Computed values

We ran rev-vdW-DF2 on a neutral Ca interstitial in trigonal CaCuSn (P31m) (pure-element reservoirs, 27-atom supercell) (remark: doubtful: it includes the strain energy of another functional's geometry) and found that its formation energy is 2.4 eV.
We ran HSE on N on the S site (site 8 of 9) in a sheet of W2Mo3S9Se (5.56% N-doped) and found that its calculated widest gap near the Fermi level is 1.122 eV and its calculated gap between filled and empty levels is 0.000 eV.